compound & space group & system & theory & remark & result \\
\hline
cubic ZrNi4Zn & F-43m, no. 216 & relaxed using the r2SCAN functional & r²SCAN + Boltzmann transport with a constant mean free path & this method missed its lab check; the bands' parts of the mean Hall coefficient nearly cancel, so unequal scattering could change even its sign & apparent carrier concentration from the magnitude of the mean Hall coefficient at 295 K 2.12 ×10²² cm⁻³; carrier Hall mobility normalised to a mean free path of 1 nm at 295 K 1.79 cm²/(V s) \\
W/Rh(100) (single adatom) & - & - & transition-state theory on r²SCAN+rVV10 & this method missed its lab check on barriers; the adatom is metastable, as it's lower once it enters or rearranges the surface; the program warned about an electronic state & Γ_hop per path in the easiest direction at 25 °C 3.5e-16 s⁻¹; Γ_hop per path in the easiest direction at 100 °C 1.4e-10 s⁻¹; Γ_hop per path in the easiest direction at 250 °C 0.00032 s⁻¹; Γ_hop per path in the easiest direction at 400 °C 1.1 s⁻¹ \\
single gas-phase pair of neutral Ca and Se atoms & - & sign convention: + for a positive Se end, state: lowest found & scalar-relativistic r²SCAN & - & dipole moment μ at an interatomic distance of 2 Å -7.78 D; dipole moment μ at an interatomic distance of 2.2 Å -9.17 D \\
an O vacancy near the interface of amorphous HfO2 on amorphous InGaZnO4 & - & 1.5 Å into the amorphous HfO2 from interface 2, total charge 0, reaction: the O vacancy + H2 → 2 H on its cations & RPBE + transition-state theory with a kT/h prefactor & one path at one site in one model; the reactants have a lower arrangement; not checked against measurements & log10 kf (kf in s⁻¹, ZPE-corrected) at 125 °C 8.3; log10 kf (kf in s⁻¹, ZPE-corrected) at 400 °C 10.4 \\
displacement of H2O from [Ga(H2O)6]³⁺ by CH5N to form [Ga(CH5N)(H2O)5]³⁺ in aqueous solution & - & ligand, in any protonation state: methylamine & ωB97M-V/SMD//B3LYP-D4 with 12 explicit outer waters plus a DLPNO-CCSD(T) correction found without them & the same calculation in ωB97M-V/SMD missed its lab check; the method's mean absolute error on like measurements is 2.3 log units & log10 of the association constant at 25 °C 7.7 \\
amorphous InGaZnO4 quenched at 270 K/ps & - & In atom (with a share of the trapped electrons; neighbours O at 2.07, 2.19, 2.19, 2.23 and 2.41 Å; nearest metal In at 2.84 Å; 3.82 Å from the defect) at an O vacancy holding one H (charge -1; as H on metal; the missing O was bonded to 2 In and 1 Zn; nearest metals In at 1.9 Å, In at 2.0 Å, In at 2.6 Å, Ga at 3.2 Å and Ga at 3.3 Å) & r²SCAN & not checked against measurements; a learned potential made the glass; metals trap two of the electrons, and in HSE06 such forms are almost never as stable as charge +1; includes a lasting rearrangement of the glass; without the cell's charged background, about 0.2 eV higher per unit of positive charge; with the core hole its sign may differ & initial-state In 1s core-level binding energy shift relative to the In average in the defect-free film -0.23 eV; defect-induced initial-state shift in the In 1s binding energy of the same atom -0.13 eV \\
adsorbed HfCl4 on bare Ru(0001) & - & molecular adsorption, coverage 0.99 nm⁻² & rev-vdW-DF2 & - & shortest Hf(adsorbate)-Ru(surface) bond length 2.56 angstrom \\
amorphous In-Zn-O with In:Zn = 1:3 & - & Zn atom (bonded to 4 O; 2.36 Å from the defect) at interstitial H (charge +1; as a hydroxyl; nearest metals Zn at 2.3 Å, Zn at 2.4 Å, Zn at 2.4 Å, Zn at 2.6 Å and Zn at 2.6 Å) & HSE06 on r²SCAN geometries & such values missed their lab check; a learned potential made the glass & ⁶⁷Zn quadrupolar coupling constant C_Q 12.6 MHz \\